DFT results

Formula	Space group	Case	Theory	Remark	Work function [eV]
monoclinic zirconium aluminum silicide (Zr2AlSi2)	C2/c	(010) face, slab thickness = 7.8 Å	GGA-PBEsol	doubtful: the k-mesh, or the interpolation on it, may be too coarse	3.86
GaAl2B2As5	R3m	(11-20) surface, 5.6 Å film	r2SCAN+D4	doubtful	5.22